With r2SCAN meta-GGA, we obtain for MgZnO2 (Pmc21) with In on 12.5% of the Zn sites (2.6×10²¹ cm⁻³) (ordered alloy, periodic array of neutral dopants, at the undoped r2SCAN lattice, no spin-orbit coupling) (remark: not checked against measurements) an electron–dopant scattering potential (rms matrix element × cell volume) for states 0.96 Å⁻¹ apart and 1.88 eV from the band edge of 120 eV Å³.
With rev-vdW-DF2, we obtain for SiCl4(ads) on C54-TiSi2(111) (Si-term., 5.9 I/nm² preadsorbed) (A = 1.36 nm²) (remark: this method missed its lab check on clean surfaces; the layer has a lower arrangement that the search missed) an adsorption energy, with more negative values meaning stronger binding of -0.40 eV and a change in adsorbate binding energy from the clean surface (positive = weakened, negative = strengthened) of -0.01 eV.
With r2SCAN meta-GGA, we obtain for V_N-Mn_Ga in gallium mononitride (GaN) (overall spin moment 4 μB when the defect charge is +3, 3 μB when it is +2) (remark: the spin is unsure; one charge would lose its carrier to a band; such values missed their lab check) an effective harmonic phonon energy of the q = +3 potential energy curve in the +3/+2 configuration coordinate diagram of 18 meV, an E(q = +2, R_eq of q = +3) − E(q = +2, R_eq of q = +2) of 0.72 eV, a S (q = +2, from the q = +3 geometry) of 31, an effective harmonic phonon energy of the q = +2 potential energy curve in the +3/+2 configuration coordinate diagram of 19 meV and an emission FWHM at 0 K for electron capture in charge state +3 of 0.35 eV.
Calculations on a Si vacancy (V_Si) near the interface of a coherent Si0.75Ge0.25 film on Si(001) (at a depth of 3.4 Å in the Si0.75Ge0.25 from interface 1) with r2SCAN meta-GGA (remark: one site in one model; one charge is only metastable; the same calculation in HSE06 missed its lab check) yield a (+2/+1) charge transition level above the VBM of Si0.75Ge0.25 of -0.26 eV.
With r2SCAN meta-GGA, we obtain for C on O's site next to F on O's site in α-Al2O3 [R-3c] (charge -3, C1 symmetry, atom: the defect's F, with 2 Al as neighbours) an on-site force constant along the stiffest axis (all other atoms fixed) of 18.8 eV/Å², an intermediate principal value of the onsite force-constant tensor Φ_ii (all other atoms clamped) of 12.2 eV/Å² and a self-force constant along the softest principal axis with the rest of the lattice frozen of 8.32 eV/Å².
With LAK on r2SCAN geometries, we obtain for an O atom (bonded to 1 In and 2 Ga; 2.96 Å from the defect) (the lower in coupling of 2 such) at an O vacancy (charge +2; the missing O was bonded to 1 In, 2 Ga and 1 Zn; nearest metals In at 2.4 Å, Ga at 2.5 Å, Zn at 2.7 Å, Ga at 2.8 Å and Zn at 3.2 Å) in amorphous InGaZnO_x (In/Ga/Zn molar ratio 1/4/1) (remark: such values missed their lab check; a learned potential made the glass; includes a lasting rearrangement of the glass; the sign means little, as η is near 1) an electric quadrupole coupling constant C_Q of the O-17 nucleus of 5.32 MHz.
Calculations on the band of the C-H stretch of CH3 bonded to N (one mode per cell) at the reacting site after the step SiMe3(NMe2) → SiMe3* + NMe2* on adsorbate-free α-quartz SiO2(0001) closed by ≡Si-O-Si≡ bridges (simulation cell of 1.4 nm²) with r2SCAN+rVV10 (remark: the product may have lower forms) yield a ⟨d⟩ of the stretching bonds of 1.085 Å and a Cartesian force constant of the bonded pair projected onto the bond axis of 31.5 eV/Å².
Calculations on gaseous MoH(C6H6)(OH)(CO)2 with ωB97X-D3(BJ) yield a net dipole moment of 4.75 D.
Calculations on an ordered monolayer of the carboxylic acid C5H10O2 (R-COOH → RCOO* + ½ H2, R = butyl) on adsorbate-free Re(0001) surface (Γ = 4.36 molecules nm⁻², 2/cell) with rev-vdW-DF2 (remark: this kind of calculation missed its lab check) yield a monolayer thickness (top atom of the uncoated surface to top atom of the molecules, excluding H) of 6.2 Å.
Calculations on the reaction Ir(EtCp)(cod)* → Ir(cyclo[CCH2CH2CHCHCH2CH2CH])(EtCp)* + H* on Ir(211) precovered with 7.7 O per nm² (1.82 nm² cell, cod: 1,5-cyclooctadiene) with harmonic transition-state theory on rev-vdW-DF2 (remark: this method missed its lab check on clean surfaces' barriers; the barrier may be too high, as the path starts above the reactants' lowest state; any barrier to entering the layer is left out; may be too fast, as any rise to the separated fragments isn't counted) yield a log10 of the reactive sticking coefficient at 300 °C, neglecting site blocking by the layer of -2.0.
Calculations on a Ge dangling bond, two Ge and one Si backbonds, near the SiO2/Si0.25Ge0.75(001) interface with relaxed Si0.25Ge0.75 (0.5 Å into the Si0.25Ge0.75 from interface 2, total charge 0, reaction: Ge• + HF → Ge-F + H) with HSE06 hybrid DFT (remark: one path at one site in one model; not checked against measurements) yield an initial-state energy on the reaction path, measured from the bare neutral dangling bond and isolated HF of -0.16 eV, a final-state energy relative to the isolated neutral dangling bond and gas-phase HF of 1.35 eV and a ΔE of reaction, isolated reactants to isolated products of 1.30 eV.
Calculations on a •N=Si2 center near the Si3N4 interface with polar Al0.25Ga0.75N surfaces (2.4 Å into the amorphous Si3N4 from interface 2, the N face, (000-1), of Al0.25Ga0.75N against Si3N4, total charge 0, reaction: N-H + H′2 → N-H′ + HH′) with RPBE (remark: one path at one site in one model; an end point may not be fully relaxed; the path dips below its end; not checked against measurements) yield a final-state energy minus the summed energies of the separate neutral passivated site and gas-phase H2 molecule of 0.78 eV.
With r2SCAN+rVV10, we obtain for initially clean Nb(110) after adsorption of 9.8 H atoms per nm² (cell area 0.92 nm²) (remark: from a provisional projection) a baseline mean ICOHP per surviving Nb–Nb back bond, prior to modification, surface Nb that goes on to bond 2 added H of -2.13 eV and a final-state average ICOHP of the unbroken back bonds to Nb of surface Nb atoms having 2 added H neighbours of -1.92 eV.
With rev-vdW-DF2 on r2SCAN+rVV10 geometries, we obtain for one Cs atom on free-standing monolayer 1H-WSe2 with a vacancy of one W and three of its Se neighbours (cut from the upper face) (remark: the same calculation in r2SCAN+rVV10 missed its lab check) a binding energy at the most stable site, relative to the free atom (positive = bound) of 2.57 eV and an energy of the most strongly bound site measured from the adatom state on the pristine sheet of -1.45 eV.
Calculations on Rh(NH2)F5 + NH3 → Rh(NH2)2F4 + HF (gas-phase protonolysis) with ωB97M-V//ωB97X-D3(BJ) (remark: this method missed its lab check on transition metals' reaction enthalpies; spin-contaminated) yield a H(products) − H(reactants) at 298 K of -143.2 kJ mol⁻¹, a reaction free energy ΔG at 100 °C and 1 bar of -141.2 kJ mol⁻¹, a reaction free energy ΔG at 200 °C and 1 bar of -141.2 kJ mol⁻¹, a reaction free energy ΔG at 300 °C and 1 bar of -141.4 kJ mol⁻¹ and a reaction free energy ΔG at 400 °C and 1 bar of -141.9 kJ mol⁻¹.
With DD-PBE0 on HSE06 geometries, we obtain for the Ru_Ge defect in germanium (Ge) (spin-1/2 defect with charge -1, symmetry close to C3v, in the experimental host lattice) (remark: sensitive to the k-mesh) a net spin magnetization summed over all Ge sites of 0.71 electrons and a net spin magnetization summed over all Ru sites of 0.29 electrons.
Calculations on the reaction CH3Cl(g) → CH3* + Cl* (dissociative adsorption) at two neighbouring atoms of a step's edge (bare C and bare C) on otherwise H-passivated 4H-SiC(0001) surface with bilayer-high steps (surface supercell of 2.62 nm²) with transition-state theory on RPBE//r2SCAN+rVV10 (remark: r2SCAN+rVV10 missed its lab check on barriers; a higher saddle may lie on the way; a spin crossing wasn't calculated) yield a log10 r (r in s⁻¹ per free site), from the gas phase at 1 Torr and 1100 °C of -3.2, a log10 r (r in s⁻¹ per free site), from the gas phase at 1 Torr and 1350 °C of -2.2 and a log10 r (r in s⁻¹ per free site), from the gas phase at 1 Torr and 1600 °C of -1.4.
With RPBE on rescaled r2SCAN geometries, we obtain for a freestanding 0.43 nm thick membrane with (111) surface orientation, made of cubic rhodium aluminide (RhAl) [Pm-3m] (conduction along [10-1] at 300 K, 5 layers of atoms, each face ending in aluminum) (remark: not checked against measurements) a Sharvin conductance per unit width with E_F shifted by -0.2 eV of 5.96 G₀/nm, a Sharvin conductance per unit width with E_F shifted by -0.1 eV of 4.24 G₀/nm, a Sharvin conductance per unit width with E_F shifted by +0.1 eV of 3.72 G₀/nm and a Sharvin conductance per unit width with E_F shifted by +0.2 eV of 3.17 G₀/nm.
With PBE0-D3(BJ)/SMD//B3LYP-D4, we obtain for the aqueous oxidation of the Si-Si bond of Si(SiH3)(OH)2-SiH3 (a cluster model of silicon) by H2O2 (no further explicit waters, etchant at 1 mol/L, one-step oxidation) (remark: this method missed its lab check) a free energy of the pre-reaction complex with respect to the isolated reactants at 25 °C of 19.5 kJ mol⁻¹, a Gibbs energy barrier ΔG‡ from separated reactants, Si-Si and O-O rupture with 2 Si-O bonds formed and H transfer, 25 °C of 113.9 kJ mol⁻¹ and a G(product complex) − G(separated reactants) at 25 °C of -515.9 kJ mol⁻¹.
With r2SCAN+rVV10, we obtain for the reaction Si-O + CH3OH → Si-OCH3 + H-O of one molecule with one Si-O bond in OSG network (SiCOH) of composition Si32C16O48H32 whose bridging units are 25% CH2 (at the saddle point for cleaving one typical 1.62 Å bond of a 143° Si–O–Si bridge, attacked Si center with 3 O and 1 C ligands, leaving O linked to 2 Si) (remark: the glass is a bond-switching model; a higher saddle may lie on the way) a partial charge of the attacked silicon from Bader analysis of 3.16 e, a net atomic charge of the leaving O from Bader analysis of -1.50 e, a net atomic charge of the molecule's O from Bader analysis of -1.37 e and a Bader charge q(H) of the transferred atom of 0.66 e.
Calculations on an added fluorine atom in amorphous Cu50Ta50 (in one cell, at the highest saddle of the easiest endless path, with nearby atoms Ta 2.12, Ta 2.17, Cu 2.27, Cu 2.32, Ta 2.34, Ta 2.66, Ta 2.72 Å away, without zero-point energy) with RPBE on rescaled r2SCAN geometries (remark: not checked against measurements; for H in metallic glasses such barriers are mostly above the measured ones; a learned potential made the glass) yield an activation energy for permeation per atom relative to F2 gas of -0.51 eV and an activation energy of the diffusion coefficient of 1.49 eV.
Calculations on an intermediate of the gas-phase reaction Hf(CH3O)(MeCp)2(CH3) + HOSiH2OSiH2OH → Hf(OSiH2OSiH2OH)(CH3O)(MeCp)2 + CH4 (singlet, whose only reacting bonds are the old H-O and the new H-C, off the path; path: direct proton transfer from the second OH; second reactant: a molecular model of a pair of neighbouring silanols; surface modeled: silica) with PBE0-D3(BJ)//ωB97X-D3(BJ) (remark: not checked against measurements) yield an enthalpy at 298 K with respect to the infinitely separated reactants of -218.5 kJ mol⁻¹.
With rev-vdW-DF2, we obtain for an ordered monolayer of the thiol C7H8S (R-SH → RS* + ½ H2, R = benzyl) on adsorbate-free Cu(100) surface (Γ = 4.51 molecules nm⁻², 2/cell) (remark: not checked against measurements; without the metal adatoms that real thiolates bind) a ΔE_rxn per molecule (vs uncoated surface + gas, negative if favourable) of -1.80 eV and a grafting energy per unit area from the vapour onto the ungrafted surface (negative = favourable) of -8.1 eV/nm².
With HSE06 hybrid DFT, we obtain for the Sb_Al defect in luzonite Ga0.75Al0.25As [P-43m] (ordered alloy) a (2+/+) CTL above the VBM of 0.92 eV, a (2+/+) CTL below the CBM of 0.75 eV, a (+/0) CTL above the VBM of 1.32 eV and a (+/0) CTL below the CBM of 0.35 eV.